Simulation summary

| formula | space group | system | theory | remark | result |
|---|---|---|---|---|---|
| Fe3Al2Si | P63/mmc | (10-10) surface, 8.3 Å film | PBEsol+DMFT | - | long-time d-shell moment in the paramagnet (maximum over sites) 1.886 Bohr magnetons; largest instantaneous d-shell magnetic moment 2.304 Bohr magnetons |
| CoCuAl2 | Cmme | - | PBEsol+DMFT | - | long-time d-shell moment in the paramagnet (maximum over sites) 0.066 Bohr magnetons; largest instantaneous d-shell magnetic moment 1.326 Bohr magnetons; mass enhancement factor 1.217 |
| Co2PdNi4 | R3m | - | PBEsol+DMFT | - | long-time d-shell moment in the paramagnet (maximum over sites) 1.136 Bohr magnetons; largest instantaneous d-shell magnetic moment 1.724 Bohr magnetons; mass enhancement factor 2.584 |
| Zr5NiPt2 | P-4m2 | - | PBEsol+DMFT | - | long-time d-shell moment in the paramagnet (maximum over sites) 0.074 Bohr magnetons; largest instantaneous d-shell magnetic moment 1.053 Bohr magnetons; mass enhancement factor 1.055 |
| (10-10) Ca3NiAl3Si2 surface | P-62m | 5.9-Å-thick slab | PBEsol+DMFT | - | long-time d-shell moment in the paramagnet (maximum over sites) 0.071 Bohr magnetons; largest instantaneous d-shell magnetic moment 0.963 Bohr magnetons; mass enhancement factor 1.029 |
| Co3CuO | Pm-3m | - | PBEsol+DMFT | - | long-time d-shell moment in the paramagnet (maximum over sites) 1.112 Bohr magnetons; largest instantaneous d-shell magnetic moment 1.630 Bohr magnetons; mass enhancement factor 4.225 |
| ZrNbCo4 | F-43m | - | PBEsol+DMFT | - | long-time d-shell moment in the paramagnet (maximum over sites) 0.230 Bohr magnetons; largest instantaneous d-shell magnetic moment 1.767 Bohr magnetons; mass enhancement factor 1.381 |
| TaNb2Ge2 | P4/mbm | - | PBEsol+DMFT | - | long-time d-shell moment in the paramagnet (maximum over sites) 0.088 Bohr magnetons; largest instantaneous d-shell magnetic moment 1.717 Bohr magnetons; mass enhancement factor 1.054 |
| Na2Mn3Cl8 | R-3m | - | PBEsol+DMFT | - | long-time d-shell moment in the paramagnet (maximum over sites) 4.863 Bohr magnetons; largest instantaneous d-shell magnetic moment 4.877 Bohr magnetons |
| (100) TiV2Mn surface | Immm | 5.8-Å-thick slab | PBEsol+DMFT | - | long-time d-shell moment in the paramagnet (maximum over sites) 3.367 Bohr magnetons; largest instantaneous d-shell magnetic moment 3.556 Bohr magnetons |
| MnPt7Ge2Bi2 | I4/mmm | - | PBEsol+DMFT | - | long-time d-shell moment in the paramagnet (maximum over sites) 3.866 Bohr magnetons; largest instantaneous d-shell magnetic moment 3.980 Bohr magnetons |
| VSnS2Se2 | Cm | antimony at the selenium position (Sb(Se)) (next to 1 Sn and 2 V), 1 out of 12 | PBEsol+DMFT | - | long-time d-shell moment in the paramagnet (maximum over sites) 1.742 Bohr magnetons; largest instantaneous d-shell magnetic moment 2.326 Bohr magnetons |
| SrPdZnGa2 | I-4m2 | neutral palladium vacancy (V(Pd)), cell size N_atoms = 25 | PBEsol+DMFT | - | long-time d-shell moment in the paramagnet (maximum over sites) 0.022 Bohr magnetons; largest instantaneous d-shell magnetic moment 0.658 Bohr magnetons |
| MoCoGa | F-43m | - | PBEsol+DMFT | - | long-time d-shell moment in the paramagnet (maximum over sites) 0.076 Bohr magnetons; largest instantaneous d-shell magnetic moment 1.784 Bohr magnetons |
| FePt2Ni | P4/mmm | - | PBEsol+DMFT | - | long-time d-shell moment in the paramagnet (maximum over sites) 2.759 Bohr magnetons; largest instantaneous d-shell magnetic moment 2.937 Bohr magnetons |
| W2NiP3 | C2/m | (100) surface, 6.1 Å film | PBEsol+DMFT | - | long-time d-shell moment in the paramagnet (maximum over sites) 0.142 Bohr magnetons; largest instantaneous d-shell magnetic moment 1.026 Bohr magnetons; mass enhancement factor 1.090 |
| Cs2CuMnCl6 | I4/mmm | neutral chlorine vacancy (V(Cl)) (next to 1 Mn), cell size N_atoms = 30 | PBEsol+DMFT | - | long-time d-shell moment in the paramagnet (maximum over sites) 4.827 Bohr magnetons; largest instantaneous d-shell magnetic moment 4.844 Bohr magnetons |
| Ni3Bi2Se2 | I213 | - | PBEsol+DMFT | - | long-time d-shell moment in the paramagnet (maximum over sites) 0.021 Bohr magnetons; largest instantaneous d-shell magnetic moment 0.976 Bohr magnetons |
| Cd4MnS5 | I-4 | - | PBEsol+DMFT | - | long-time d-shell moment in the paramagnet (maximum over sites) 4.801 Bohr magnetons; largest instantaneous d-shell magnetic moment 4.822 Bohr magnetons |
| (101) MnAl surface | I4_1/amd | 6.6-Å-thick slab | PBEsol+DMFT | - | long-time d-shell moment in the paramagnet (maximum over sites) 3.461 Bohr magnetons; largest instantaneous d-shell magnetic moment 3.596 Bohr magnetons |
| TbFe2Si2 | I4/mmm | germanium at the silicon position (Ge(Si)), 1 out of 10 | PBEsol+DMFT | not the ground state | long-time d-shell moment in the paramagnet (maximum over sites) 0.404 Bohr magnetons; largest instantaneous d-shell magnetic moment 1.732 Bohr magnetons |
| NbWPtAl3 | R3m | - | PBEsol+DMFT | - | long-time d-shell moment in the paramagnet (maximum over sites) 0.008 Bohr magnetons; largest instantaneous d-shell magnetic moment 1.727 Bohr magnetons; mass enhancement factor 1.038 |
| L12 CrPt3 | Pm-3m | niobium at the platinum position (Nb(Pt)), 1 out of 24 | PBEsol+DMFT | - | long-time d-shell moment in the paramagnet (maximum over sites) 3.495 Bohr magnetons; largest instantaneous d-shell magnetic moment 3.744 Bohr magnetons |
| Ti3InN | Pm-3m | - | PBEsol+DMFT | - | long-time d-shell moment in the paramagnet (maximum over sites) 0.276 Bohr magnetons; largest instantaneous d-shell magnetic moment 1.615 Bohr magnetons |
| beta-Al2TiO5 | - | molybdenum at the titanium position (Mo(Ti)), 1 out of 6 | PBEsol+DMFT | - | long-time d-shell moment in the paramagnet (maximum over sites) 1.776 Bohr magnetons; largest instantaneous d-shell magnetic moment 2.138 Bohr magnetons |
| Ti4O5 | I4/m | hydrogen at the oxygen position (H(O)) (4-fold site), 1 out of 20 | PBEsol+DMFT | - | long-time d-shell moment in the paramagnet (maximum over sites) 0.426 Bohr magnetons; largest instantaneous d-shell magnetic moment 1.505 Bohr magnetons |
| Ba2LaRuO6 | R-3 | - | PBEsol+DMFT | - | long-time d-shell moment in the paramagnet (maximum over sites) 2.411 Bohr magnetons; largest instantaneous d-shell magnetic moment 2.720 Bohr magnetons |
| WTiMo2S8 | Pmm2 | - | PBEsol+DMFT | - | long-time d-shell moment in the paramagnet (maximum over sites) 0.200 Bohr magnetons; largest instantaneous d-shell magnetic moment 1.745 Bohr magnetons |
| L12 TiPd3 | Pm-3m | Ta substituting for Ti, 1 in 8 | PBEsol+DMFT | - | long-time d-shell moment in the paramagnet (maximum over sites) 0.310 Bohr magnetons; largest instantaneous d-shell magnetic moment 1.615 Bohr magnetons |
| Nb4C5 | I4/m | - | PBEsol+DMFT | - | long-time d-shell moment in the paramagnet (maximum over sites) 0.071 Bohr magnetons; largest instantaneous d-shell magnetic moment 1.634 Bohr magnetons; mass enhancement factor 1.027 |
| (110) CoPtCu2 surface | P4mm | 5.6-Å-thick slab | PBEsol+DMFT | - | long-time d-shell moment in the paramagnet (maximum over sites) 1.694 Bohr magnetons; largest instantaneous d-shell magnetic moment 1.900 Bohr magnetons |
| HfMnPd14 | P4/mmm | neutral palladium vacancy (V(Pd)) (site 2 of 5), cell size N_atoms = 32 | PBEsol+DMFT | doubtful: differences from other cells or methods may come from unequal k-meshes, smearings or other settings | long-time d-shell moment in the paramagnet (maximum over sites) 4.076 Bohr magnetons; largest instantaneous d-shell magnetic moment 4.158 Bohr magnetons |